NaLiTiF6 in P312; r²SCAN+SOC; computed band gap: 5.32 eV
monoclinic TaSn$_{2}$S$_{2}$Se$_{4}$ in C2/m, no. 12, under +2.25% shear between [010] and [100]; r²SCAN+D3(BJ); computed band gap: 0.00 eV
monoclinic Sr$_{2}$WTiO$_{6}$ in C2/m, no. 12, uniaxial ε_[100] = -2.4%, ε$_{⊥}$ = 0; PBEsol+DMFT; computed band gap: 0.00 eV
tetragonal ordered Mg$_{0.5}$Zn$_{0.5}$Ag in P4/mmm, no. 123, with the lattice vectors of MgAg$_{2}$Sn; rMGGAC; computed band gap: 0.00 eV
rhombohedral LuAlH$_{6}$ in R$\bar{3}$m, no. 166; HSE06; computed band gap: 2.96 eV
hexagonal CsNbS$_{2}$ in P$\bar{6}$m2, no. 187; vdW-DF-C09; computed band gap: 0.15 eV
tetragonal SrRhIrGe$_{2}$ in I$\bar{4}$m2, no. 119; HSE12; computed band gap: 0.00 eV
tetragonal YTi$_{2}$Al$_{4}$ in I4/mmm, no. 139; HSE06; computed band gap: 0.00 eV
alpha-Ga4GeO8 in C2/m, -1.5% uniaxial strain along [010]; N12; computed band gap: 2.58 eV
trigonal InAl$_{2}$N$_{2}$Sb in P3m1, no. 156; HSE06; computed band gap: 0.00 eV
IrPd2 in I4/mmm, at 12 GPa; PBEsol+DMFT; computed band gap: 0.00 eV
tetragonal Rh$_{6}$CuNiAl$_{4}$ in I4/mmm, no. 139, -1.2% equibiaxial strain in (001); PBEsol+DMFT; computed band gap: 0.00 eV
rhombohedral ordered Si$_{0.4}$Ge$_{0.6}$ in R3m, no. 160, at a pressure of 6 GPa; vdW-DF-C09; computed band gap: 0.46 eV; vs experiment: Si0.4Ge0.6 (alloy, amorphous): optical gap 1.41 eV (film, hydrogenated alloy)
tetragonal Ti$_{2}$Ni$_{4}$CdGa in P4/mmm, no. 123; HSE06; computed band gap: 0.00 eV
trigonal ordered Sc$_{0.5}$Ga$_{0.5}$N in P$\bar{3}$m1, no. 164; PBEsol; computed band gap: 0.45 eV
rhombohedral Ti$_{3}$NiS$_{6}$ in R$\bar{3}$, no. 148, -0.8% equibiaxial strain in (0001); BEEF-vdW; computed band gap: 0.00 eV; vs experiment: unstrained Ni0.3333TiS2 (alloy): band gap 0 eV (a metal, no gap)
monoclinic WInOBr$_{4}$ in C2/m, no. 12; r²SCAN+rVV10; computed band gap: 0.00 eV
monoclinic InAl$_{3}$N$_{3}$Sb in Cm, no. 8; PBEsol; computed band gap: 0.00 eV
monoclinic Ca$_{2}$LaSbO$_{6}$ in P2$_{1}$/c, no. 14; r²SCAN; computed band gap: 4.22 eV
C12H12S4 in P21/c, at 2 GPa; LDA; computed band gap: 1.12 eV
tetragonal CuCdHgGaTe$_{4}$ in I$\bar{4}$, no. 82; optB88-vdW (remark: doubtful: the gap is so narrow that the bands may be crossed or inverted); computed band gap: 0.04 eV
tetragonal MnPt$_{2}$Sb in I4/mmm, no. 139; LDA; computed band gap: 0.00 eV
tetragonal CeCoSb$_{2}$ in P4/nmm, no. 129, parallel spin alignment; PBEsol; computed band gap: 0.00 eV
tetragonal TiCuAl$_{2}$ in P4/mmm, no. 123; PBEsol+DMFT; computed band gap: 0.00 eV